With HISS, we obtain for neutral Co on the Hf site in Hf<sub>2</sub>Co<sub>6</sub>B (P4/mmm) (36-atom cell) (remark: doubtful: the cells may be in different spin or electronic states, so their differences needn't come from the stated change) a density of states within about 0.4 eV of the Fermi level of 0.238 states/eV per atom, a spin polarisation near the Fermi level of 30.59 %, a net spin moment of the cell of 33.33 μB and a largest spin moment on one atom of 2.373 μB.
With BEEF-vdW, we obtain for a neutral native Al interstitial in ordered La<sub>7</sub>In<sub>0.5</sub>Al<sub>0.5</sub> (P4/mmm) (32-atom cell) a density of states within about 0.4 eV of the Fermi level of 1.472 states/eV per atom.
With SCAN+rVV10, we obtain for a substitutional Sn impurity at the Al site (site 2 of 2) in Al<sub>2</sub>B<sub>3</sub>As<sub>3</sub>Sb<sub>2</sub> (C2) (1 in 10) a density of states within about 0.4 eV of the Fermi level of 0.191 states/eV per atom.
With r2SCAN+D3(BJ)-ATM, we obtain for a substitutional Ga impurity at the In site (4-fold site) in ScIn<sub>2</sub>S<sub>4</sub> (Imma) (1 in 8) a density of states within about 0.4 eV of the Fermi level of 0.365 states/eV per atom.
Calculations on a neutral Al vacancy (next to 6 Al, 6 Ni and 2 Pt) in PtNi3Al4 (I4/mmm) (32-atom cell) with GGA-PBEsol yield a density of states within about 0.4 eV of the Fermi level of 0.459 states/eV per atom.
With r²SCAN, we obtain for a neutral Hf vacancy (site 2 of 2) in Hf3Si (I4/mmm) (36-atom cell) a density of states within about 0.4 eV of the Fermi level of 0.764 states/eV per atom.
Calculations on CaRu<sub>2</sub>BGe<sub>2</sub> (P4/mmm) with r2SCAN-L yield a density of states within about 0.4 eV of the Fermi level of 0.369 states/eV per atom.
With r²SCAN, we obtain for Mn2CoAl3 (P4/mmm) a density of states within about 0.4 eV of the Fermi level of 0.433 states/eV per atom, a spin polarisation near the Fermi level of -30.30 % and a largest spin moment on one atom of 2.894 μB.